## the gas-phase dissociative ionization e⁻ + SbOCl → SbO⁺ + Cl + 2 e⁻
ωB97M-V//ωB97X-D3(BJ) results
remark: not checked against measurements
thermochemical threshold energy at 0 K: 11.53 eV

## surface-hydroxylated m-HfO2(-111) (2.3 OH_t and 2.3 OH_br per nm²), surface O atom (bonded to Hf, and to Hf of the adsorbate; accepting an H bond from O; level with the adsorbate-free surface's top heavy atom) beside the adsorbed product of the step O-H* + HfCp(NMe2)3 → O-Hf(C5H5)(NMe2)2* + HNMe2, θ = 0.76 nm⁻²
r2SCAN on r2SCAN+rVV10 geometries results
remark: the product may have lower forms
Bader charge of O (ground state): -1.24 e
Bader charge of O (with the core hole, counting its charge): -0.76 e

## bare (100)-oriented copper surface, ordered monolayer of the thiol C8H18S (R-SH → RS* + ½ H2, R = octyl)
r2SCAN+rVV10 on rev-vdW-DF2 geometries results
remark: not checked against measurements; without the metal adatoms that real thiolates bind; a small difference, which magnifies errors
reaction energy per added molecule (on going from 3.94 to 4.51 per nm², negative if favourable): -2.0 eV
reaction energy per added molecule (on going from 4.51 to 5.26 per nm², negative if favourable): -2.1 eV

## Au (Fm-3m, No. 225), Ir_Au at the (111) intrinsic stacking fault
r2SCAN (VASP) results
remark: this method missed its lab check
change in the fault energy per 1% of sites (estimated for a dilute random solution): 5.5 mJ/m²

## gas-phase reaction Al(C2H5)2I → Al(C2H5)2 + I
a collision-limit estimate on PBE0-D3(BJ) with Lindemann falloff results
remark: not checked against measurements
log10 of an upper bound on the rate constant in s⁻¹ (300 °C, in 100 Pa of N2): -15.9

## zinc-blende AlP (F-43m), B on P's site, charge -2, no free-carrier scattering, 1e20 defects/cm³
HSE06 (partly with r2SCAN force constants) + T-matrix and Boltzmann transport results
remark: the same calculation in r2SCAN missed its lab check on dopants that give free carriers; the defect's scattering is probably a little low
lattice thermal conductivity at 300 K (free paths limited by boundaries to 20 nm): 12.4 W/(m K)
lattice thermal conductivity at 300 K (free paths limited by boundaries to 100 nm): 28.7 W/(m K)
lattice thermal conductivity at 300 K (free paths limited by boundaries to 1000 nm): 55.8 W/(m K)

## Ge, H–Sn complex (H_i–Sn_Ge), spin magnetic moments of 0 and 1 μB in charge states +1 and 0, respectively, metastable in charge state +1
HISS results
remark: one charge is never the lowest (negative U); the pair isn't bound at some charges; one charge would lose its carrier to a band; this method missed its lab check
transition level above valence band (+1/0): -0.02 eV
transition level below conduction band (+1/0): 1.08 eV

## alpha-Al2O3, native O interstitial, charge -2, C2 symmetry, local vibrational mode: the 2nd highest of 2, mostly of atoms other than the defect's O
r²SCAN results
share of the mode's kinetic energy (on a nearby O): 0.34
share of the mode's kinetic energy (on an O 2.19 Å from the defect's O): 0.31
share of the mode's kinetic energy (on an O 2.15 Å from the defect's O): 0.09
share of the mode's kinetic energy (on the defect's O): 0.07

## Pt (Fm-3m, No. 225), Hf_Pt at the (111) intrinsic stacking fault
r²SCAN results
Bader charge of Hf (on the site nearest the fault plane): 2.00 e
distance from Hf to its nearest atom (on the site nearest the fault plane): 2.781 Å
Bader charge of Hf (far from the fault): 2.00 e
distance from Hf to its nearest atom (far from the fault): 2.775 Å
relaxation volume (far from the fault): 3.5 Å³

## gas-phase negative ion formation via e⁻ + AsH2Cl → AsH2⁻ + Cl
ωB97M-V//ωB97X-D3(BJ) results
remark: not checked against measurements
thermochemical threshold energy at 0 K: 1.94 eV

## free-standing (001) slab of polar orthorhombic (Pca21) HfO2 with 6 cation layers, c-axis polarization, 1×2 cell (52 Å²) containing 1 O vacancy and 2 Dy in place of Hf, the dopants in the outermost cation plane on the P+ side, with 2 OH⁻ adsorbed on P+ and 2 H⁺ on P−
PBEsol on r2SCAN+rVV10 geometries results
remark: the same calculation in r2SCAN+rVV10 missed its lab check; includes a lasting rearrangement of the host; the doped film is only metastable with the dopants in the middle
segregation energy from the film's middle (negative if favorable): -0.095 eV per Dy

## anatase TiO2, Fe-on-Ti substitution, charge +1, spin 3/2, about D2d symmetry, nucleus: Ti with 6 O at 1.91 to 2.01 Å, 3.8 Å from the atom with the most spin, mean of 4 alike
HSE06 results
remark: a lower, rearranged state exists
net spin on the atom (in its Voronoi cell): 0.003 electrons
net d spin on the atom (in its PAW sphere): 0.003 electrons